First-principles data

- chalcopyrite lithium indium telluride: r²SCAN+rVV10 net magnetization 0.00 μ_B/atom
- Na2CrO4 in Cmcm: r²SCAN+U net magnetization 0.00 μ_B/atom
- Cd4SiSe6 in Cc, No. 9: r²SCAN+rVV10 formation energy per atom -0.68 eV/atom
- potassium iron(II) fluoride (KFeF3) in Cmmm, No. 65: r²SCAN+U net magnetization 0.00 μ_B/atom